First-principles data

Within the study of adsorption in HSE06 (starting from r2SCAN's structures), a (011)-oriented Bi3TaO7 surface in C2221, No. 20 is found to have a CO adsorption energy (HSE06) of -0.17 eV.
ordered Mg0.5Hg0.5Te in R3m, No. 160 was studied in HSE06, where its computed direct gap E_g^dir equals 0.99 eV and its computed band gap including spin-orbit coupling equals 0.69 eV.
Within r²SCAN, Sc4HgS2 in Cmcm, No. 63 is found to have a mean atomic volume of 20 Å³ per atom.
Within the study of a defect (r2SCAN, against HSE06's band edges), Co on Si's site in 6H-SiC in P63mc is found to have a ΔE_f of the defect at midgap under optimal growth conditions for its formation of 3.81 eV.
Gd7V8MoF48 in C2/m, No. 12 was studied in r2SCAN+U, where its mean atomic volume equals 17 Å³ per atom.
Within evGW0, Au2GeO3 in P212121, No. 19 is found to have a computed energy band gap of 1.7 eV.
Within r²SCAN, Sc2Ge in Pnma, No. 62 is found to have a crystal density of 4.46 g/cc, a formation energy with respect to competing phases of 81 meV per atom, an atomisation energy per atom of 4.71 eV per atom and a density of states at the Fermi energy of 0.42 per eV per atom.
LiLa4AuO8 in Cmmm, No. 65 was studied in r²SCAN, where its modulus of rigidity (G) equals 56 GPa and its E equals 146 GPa.
half-Heusler ScPdSb in F-43m was studied in r²SCAN, where its ΔH_f equals -1.1 eV per atom.
a (0001)-oriented K3Sc(PO4)2 surface in P-3m1, No. 164 was studied in r2SCAN+rVV10 (remark: the crystal distorts in a learned potential), where its χ (semilocal DFT) equals 1.01 eV and its ionization potential (semilocal DFT) equals 5.73 eV.
a (011)-oriented MoTc2B surface in Cmcm, No. 63 was studied in r²SCAN, where its γ_surf equals 3.3 J/m^2.
Within HSEsol, zinc blende SnTe is found to have a ΔH_f of 0.1 eV per atom. In the lab, SnTe (cubic, Fm-3m) shows a formation enthalpy of -61.1 kJ/mol.
a (013)-oriented Y2Ni2Al surface in Immm, No. 71 (spin polarisation off) was studied in r²SCAN, where its WF equals 3.4 eV.
Within r²SCAN, gray antimony (Sb) is found to have a crystal density of 6.40 g/cc, an atomisation energy per atom of 2.55 eV per atom and a density of states at the Fermi energy of 0.067 per eV per atom. Measurements on Sb (R-3m) find a density of 6.7 g/cm³ (rhombohedral, 293 K) and a cohesive energy of 264 kJ/mol (0 K).
Within r²SCAN, Rb2CaF4 in I4/mmm, No. 139 is found to have a mean atomic volume of 20 Å³ per atom.
Within r²SCAN, a neutral Pd vacancy in PdPt3 in I4/mmm is found to have a change in net magnetic moment per vacancy of -3.65 Bohr magnetons.